Simulation summary

Q: What does r2SCAN+rVV10 give for the etch step (*Si)2(*SiH)SiH + HCl(g) → (*Si)(*SiH)SiHCl + *SiH (HCl breaking the Si-Si back bond; biaxially strained by +2%) on H-Si(100) surface (2×1, 1 H on each dimer atom) (1.23 nm² surface cell)?
A: The Si-Cl distance at the transition state (a bond that the reaction forms) is 2.98 Å, the Si-H distance at the transition state (a bond that the reaction forms) is 1.69 Å, the Cl-H distance at the transition state (a bond that the reaction breaks) is 1.93 Å, the Si-Si distance at the transition state (a bond that the reaction breaks) is 2.76 Å and the lower bound on the transition state's imaginary frequency is 428 cm-1.

Task: estimate the r2SCAN+rVV10 result for the reaction SiMe2Cl2 → SiC2H6* + Cl* + Cl* (in which further bonds part too; SiMe2Cl2 = dichlorodimethylsilane) on bare Ru(0001) surface (1.01 nm² supercell).
Answer: Si-Cl distance at the transition state (a bond that the reaction breaks) 2.18 Å and lower bound on the transition state's imaginary frequency 177 cm-1

Q: What does r2SCAN+rVV10 give for the etch step (*O)3Si(CH3) + HCl(g) → (*O)3SiCl + CH4(g) (HCl replacing CH3) on low-cristobalite SiO$_2$(101) carrying 4.9 single silanol (≡Si–OH) sites per nm² (1.63 nm² surface cell)?
A: The Si-Cl distance at the transition state (a bond that the reaction forms) is 2.60 Å, the C-H distance at the transition state (a bond that the reaction forms) is 1.16 Å, the Cl-H distance at the transition state (a bond that the reaction breaks) is 1.98 Å, the Si-C distance at the transition state (a bond that the reaction breaks) is 2.25 Å and the lower bound on the transition state's imaginary frequency is 218 cm-1.

Task: estimate the r2SCAN+rVV10 result for the reaction SiH2Cl* → SiH2* + Cl* (further dissociation; following SiH2Cl2 → SiH2Cl* + Cl*; the grafted Si is bonded to two Ir of the surface) on bare Ir(111) surface (1.02 nm² surface cell) (remark: a ligand had already left the adsorbed group, unlike in the equation; the starting fragment isn't quite the equation's).
Answer: Si-Cl distance at the transition state (a bond that the reaction breaks) 2.57 Å and lower bound on the transition state's imaginary frequency 153 cm-1

Task: estimate the r2SCAN+rVV10 result for the etch step (*Si)GeCl3 → *SiCl + GeCl2(g) (GeCl2 leaving; once the site has reacted with 2 HCl) on Cl-terminated Si$_{0.5}$Ge$_{0.5}$(100)-(2×1) with one Cl per dimer atom (before its 2.16 and 2.45 Å bonds break, the reacting Ge has bonded neighbors Cl at 2.15, 2.16, 2.16 Å and Si at 2.45 Å, simulation cell area 1.22 nm²) (remark: includes the strain of a crowded layer; one random arrangement of the alloy).
Answer: Si-Cl distance at the transition state (a bond that the reaction forms) 2.29 Å, Ge-Cl distance at the transition state (a bond that the reaction breaks) 2.66 Å and Ge-Si distance at the transition state (a bond that the reaction breaks) 2.66 Å